{"compound": "extra Ru atom in fluorosilicate glass (SiOF) with 7% F", "system": "total charge +1, sample mean over the set of cells", "method": "HSE06 on r2SCAN geometries", "remark": "not checked against measurements; the glass is a bond-switching model", "barrier to migrate 10 Å from its lowest site [eV]": 0.49}
{"compound": "HfZrO4 (hafnium zirconate)", "space_group": "Cmmm", "system": "Ti_Zr", "method": "DD-RSH-CAM", "remark": "less sure for a partly filled d or f shell; the carriers may be the host's own; a charge may not be stable; this method missed its lab check", "transition level above valence band (+2/+1) [eV]": 1.09, "transition level below conduction band (+2/+1) [eV]": 5.36, "transition level above valence band (-1/-2) [eV]": 5.84, "transition level below conduction band (-1/-2) [eV]": 0.61}
{"compound": "AlAs (aluminium arsenide)", "system": "Sn_Al, q = +1, without phonon-carrier scattering", "method": "HSE06 (partly with r2SCAN force constants) + T-matrix and Boltzmann transport", "remark": "the same calculation in r2SCAN missed its lab check on dopants that give free carriers; the defect's scattering is probably a little low", "threshold defect concentration (lowering the lattice thermal conductivity at 300 K by 10%) [cm⁻³]": 3.5e+18, "threshold defect concentration (lowering the lattice thermal conductivity at 300 K by 50%) [cm⁻³]": 5.4e+19}
{"compound": "Ge(111) with a monolayer of Br (one on each outermost Ge atom)", "system": "etch step (*Ge)3GeBr + HBr(g) → (*Ge)2GeBr2 + *GeH (HBr breaking the Ge-Ge back bond), lateral cell size: 1.25 nm²", "method": "transition-state theory on r2SCAN+rVV10", "remark": "this method missed its lab check on barriers", "log10 of the rate of crossing the barrier in s⁻¹ (from the gas at 1 Torr, per free site, 25 °C)": -51.0, "log10 of the rate of crossing the barrier in s⁻¹ (from the gas at 1 Torr, per free site, 250 °C)": -28.1, "log10 of the rate of crossing the barrier in s⁻¹ (from the gas at 1 Torr, per free site, 600 °C)": -15.7, "log10 of the rate constant of crossing the barrier in s⁻¹ (from the adsorbed state, 25 °C)": -45.1, "log10 of the rate constant of crossing the barrier in s⁻¹ (from the adsorbed state, 250 °C)": -21.0}
{"compound": "amorphous InZnO_x (In/Zn = 1/2)", "system": "In atom (bonded to 5 O at 2.04 to 2.26 Å), melt-quench model no. 1, without defects", "method": "DFT-r2SCAN", "remark": "such values missed their lab check, which had only other elements; a learned potential made the glass", "quadrupole coupling C_Q of ¹¹⁵In [MHz]": -237, "field-gradient asymmetry η": 0.70}
{"compound": "SiH2 adsorbed on hydroxylated monoclinic ZrO2(-111), with 4.5 bridging OH per nm²", "system": "coverage 0.75 per nm², intact", "method": "r2SCAN+rVV10", "remark": "a bond of the surface opens", "deformation energy of the surface [eV]": 0.93, "deformation energy of the adsorbate [eV]": 0.09, "interaction energy of the deformed adsorbate and surface [eV]": -3.76, "nonlocal dispersion term of the adsorption energy [eV]": -0.15, "zero-point energy change on adsorption [eV]": 0.17, "highest harmonic wavenumber of the adsorbate [cm-1]": 2102}
{"compound": "methylated a-SiO2 (SiOCH model, 2.8 Si-CH3/nm², 1.4 OH/nm²) after the reaction O-H* + MoOCl4 → O-MoOCl3* + HCl", "system": "H2 adsorbed, 1.45 nm² periodic slab model", "method": "rev-vdW-DF2//r2SCAN+rVV10", "remark": "not checked against measurements; one patch of a glass that a learned potential made; the reference surface relaxed to a lower form; the slab may have a lower form", "molecular adsorption energy (negative if bound) [eV]": -0.08}
{"compound": "bare Cu(111)", "system": "reaction HfI4 → HfI3* + I* at a full inhibitor layer of 3-hexyne (bound by hexyne → C6H9* + ½ H2; 2.7 per nm²), 1.48 nm² cell", "method": "optB88-vdW//r2SCAN+rVV10", "remark": "not checked against measurements; the inhibitors move aside, over an unknown barrier", "transition-state energy (relative to the separated reactants) [eV]": -1.02, "activation barrier (from the adsorbed state) [eV]": 0.28, "shift of the transition-state energy by the inhibitor (inhibited less uninhibited surface, each at its best site) [eV]": 0.94, "reaction energy (from the separated reactants to the adsorbed products) [eV]": -1.08}
{"compound": "the gas-phase dissociative ionization e⁻ + ZrCl4(PMe3) → ZrCl4⁺ + PMe3 + 2 e⁻", "method": "r2SCAN-D4//ωB97X-D3(BJ)", "remark": "not checked against measurements", "thermochemical threshold energy at 0 K [eV]": 12.08}
{"compound": "model native oxide of Cu: Cu2O(100), bridging OH coverage 5.6 per nm²", "system": "reaction O-H* + MoCl5 → O-MoCl4* + HCl at a full inhibitor layer of acetic acid (bound by AcOH + OH* → C2H3O2* + H2O; 5.6 per nm²), less one molecule per cell,, 1.43 nm² supercell, gas pressure 10 Pa", "method": "transition-state theory on HSE06-D3(BJ)//r2SCAN+rVV10", "remark": "not checked against measurements; an unconfirmed saddle; with estimated vibrations", "Arrhenius activation energy of the reaction from the adsorbed state (400 °C) [eV]": 1.29, "log10 of the rate constant of the reaction from the adsorbed state in s⁻¹ (400 °C)": 3.6, "log10 of the reaction probability per collision (400 °C)": -2.8}
{"compound": "non-crystalline Si3N4 with 4.3 surface NH2 and 4.3 surface NH per square nanometer", "system": "reaction NH2* + aniline → NHPh* + NH3, 1.16 nm² periodic slab model", "method": "HSE06-D3(BJ)//r2SCAN+rVV10", "remark": "r2SCAN+rVV10 missed its lab check on barriers; its edge-sharing tetrahedra may be unusually reactive; one patch of a glass that a learned potential made; the slab has a lower form", "transition-state energy (relative to the separated reactants) [eV]": 0.85}
{"compound": "free-standing monolayer 1T-HfSe2 with two Se vacancies, one in each face and as close as they can be", "system": "46 atoms per periodic cell of the layer", "method": "r2SCAN+rVV10", "remark": "the spin state depends on the k-mesh", "highest filled level relative to the vacuum [eV]": -4.89, "lowest empty level relative to the vacuum [eV]": -4.80}
{"compound": "Ce-doped monoclinic ZrO2 (P21/c) with 12.5% of cation sites substituted", "system": "epitaxially strained to the (001) plane of the polar phase at -2% biaxial strain, in its own lowest-energy orientation, single Zr28Ce4O64 SQS", "method": "HSE06 on r2SCAN+rVV10 geometries", "remark": "not checked against measurements; the monoclinic phase is strongly distorted", "theoretical band gap (counting any defect levels) [eV]": 4.15}
{"compound": "bond scission of adsorbed CHCHCHCC that gives CCHCHCC* and H* on ruthenium (10-11)", "method": "optB88-vdW//rev-vdW-DF2", "remark": "not checked against measurements", "reaction energy (each species adsorbed separately) [eV]": -0.23}
{"compound": "HfO2:Sr (Pca2₁, 3.12% cation-site substitution, 1.56% of O sites vacant for charge balance)", "system": "biaxially strained (-3%) (111) film, one Hf31SrO63 special quasi-random supercell, monodomain state, direction 1 the long axis and direction 3 the polar axis, with P measured from fluorite", "method": "r2SCAN+rVV10", "remark": "not checked against measurements", "elastic constant C11 [GPa]": 450, "elastic constant C22 [GPa]": 403, "elastic constant C33 [GPa]": 378, "elastic constant C23 [GPa]": 133, "elastic constant C13 [GPa]": 144, "elastic constant C12 [GPa]": 187}
{"compound": "reaction Al(CH3CH(CH2)CH3)2(hfac)* → Al(CH3CH(CH2)CH3)2* + hfac* on Al-terminated θ-CuAl2(001)", "system": "hfac: hexafluoroacetylacetonate", "method": "harmonic transition-state theory on r2SCAN+rVV10//rev-vdW-DF2", "remark": "the same calculation in rev-vdW-DF2 missed its lab check on barriers; the surface itself rearranges; DFT didn't follow the whole path", "log10 of the backward rate constant in s⁻¹ (300 °C, per site at unit coverages)": 7.4}
{"compound": "Hf0.5Zr0.5O2:Y (Pca2₁, 6.25% cation-site substitution, 1.56% of O sites vacant for charge balance)", "system": "biaxially strained (-3%) (001) film, one Hf15Zr15Y2O63 special quasi-random supercell, monodomain state, direction 1 the long axis and direction 3 the polar axis, with P measured from fluorite", "method": "DFT-r2SCAN", "remark": "not checked against measurements", "piezoelectric constant e31 [C/m²]": -0.40, "piezoelectric constant e32 [C/m²]": -1.78, "piezoelectric constant e15 [C/m²]": 0.07, "piezoelectric constant e24 [C/m²]": 0.85}
{"compound": "the gas-phase dissociation GaMe(vinyl)⁺ → GaMe⁺ + C2H3", "method": "ωB97M-V//ωB97X-D3(BJ)", "remark": "not checked against measurements", "dissociation energy at 0 K [eV]": 3.59}
{"compound": "oxidative attack of HOCl on the Si–Si bond of SiH(SiH3)2–SiH3 (a cluster representing silicon) in water", "system": "concerted oxidation with 3 additional explicit waters, etchant concentration 1 mol L⁻¹", "method": "ωB97M-V/SMD//B3LYP-D4", "remark": "this method missed its lab check", "Gibbs energy barrier at 25 °C (largest rise from the reactants or any minimum reached first) [kJ/mol]": 107.3, "log10 of the Eyring rate per bond in s⁻¹ (25 °C, 1 mol/L of etchant)": -6.0, "log10 of the second-order Eyring rate constant per bond in L mol⁻¹ s⁻¹ (25 °C, dilute limit)": -6.0}
{"compound": "bcc Mo(110) / 7.2 F atoms per nm² / hcp Ru(0001) junction", "system": "listed bottom to top, common cell with 14:15 surface unit cells, peak strain 1.4%, successive crystals' close-packed directions rotated 11°", "method": "RPBE", "remark": "the same calculation in r2SCAN missed its lab check; an idealized interface; the parted faces rebuild", "work of separation (at the weakest cut) [J/m²]": 1.80}
{"compound": "amorphous InGaO_x (In/Ga = 3/1)", "system": "In atom (bonded to 6 O at 2.14 to 2.27 Å), melt-quench model no. 3, without defects", "method": "LAK on r2SCAN geometries", "remark": "such values missed their lab check, which had only other elements; a learned potential made the glass", "quadrupole coupling C_Q of ¹¹⁵In [MHz]": -135}
{"compound": "reaction Mo(N(CH3)2)(NH)* + H* → Mo(NH)* + HN(CH3)2* on Mo/N-terminated β-Mo2N(001)", "method": "rev-vdW-DF2", "remark": "the saddle is only one stage's, and another may be higher; a much lower path may exist; DFT didn't follow the whole path", "Mo-N distance in the transition state (breaking bond) [Å]": 2.05, "N-H distance in the transition state (forming bond) [Å]": 1.62, "magnitude of the transition state's imaginary frequency (rigid slab) [cm-1]": 193, "net Bader charge on the adsorbate in the transition state [e]": -0.13, "zero-point correction to the forward barrier [eV]": 0.05}
{"compound": "gaseous ZnMe(OEt)", "system": "name: ethoxo(methyl)zinc", "method": "ωB97X-D3(BJ)", "Hirshfeld charge on the Zn atom [e]": 0.53, "Hirshfeld charge on the methyl ligand [e]": -0.20, "Hirshfeld charge on the ethoxo ligand [e]": -0.34}
{"compound": "clean NiAl(110)", "system": "F atom (bonded to C; one of 2 alike) of intact adsorbed CF2, surface coverage 1.08 nm⁻²", "method": "PBEsol ΔSCF on r2SCAN+rVV10 geometries", "remark": "not checked against measurements; at best metastable, as a reacted form is lower", "core-level F 1s binding-energy shift (relative to F bonded to C in gaseous CF2, after adding the adsorbate-free surface's work function) [eV]": -3.88}